Simulation summary

N_O defect near the interface of SiO2 with the polar faces of Al0.25Ga0.75N, a-SiO2/Al0.25Ga0.75N(000-1) N-face, interface 2, 2.5 Å into the a-SiO2, site bonded to 2 Si by TASK (remark: one site in one model; shallow levels aren't counted; includes a wider rearrangement of the stack; a more oxidized form may be more stable) => stable defect charge at EF − EV = 0, with EV that of Al0.25Ga0.75N 3 e, stable charge state at the CBM of Al0.25Ga0.75N -1 e